HfC in Fm-3m, dissolved Ge, rich limits set by the pure elements or spontaneous vacancies, ignoring other compounds
functional: optB86b-vdW on r²SCAN geometries
remark: the same calculation in r2SCAN missed its lab check
equilibrium activation energy of diffusion by Hf vacancies, from its most stable site (Hf-rich): 15.37 eV
equilibrium activation energy of diffusion by C vacancies, from its most stable site (Hf-rich): 3.41 eV
equilibrium activation energy of diffusion by Hf vacancies, from its most stable site (C-rich): 11.12 eV
equilibrium activation energy of diffusion by C vacancies, from its most stable site (C-rich): 4.83 eV

HfN in Fm-3m, dissolved V, rich limits set by the pure elements or spontaneous vacancies, ignoring other compounds
functional: PBEsol on r²SCAN geometries
remark: the same calculation in r2SCAN missed its lab check
equilibrium activation energy of diffusion by Hf vacancies, from its most stable site (Hf-rich): 5.62 eV
equilibrium activation energy of diffusion by Hf vacancies, from its most stable site (N-rich): 3.72 eV